Computed values

r2SCAN predicts that orthorhombic CaSn2O5 [Cmcm] (at a temperature of 300 K) has a phonon frequency at which cumulative κ_lat reaches 50% of the total of 70 cm-1 and a phonon frequency at which cumulative κ_lat reaches 90% of the total of 298 cm-1.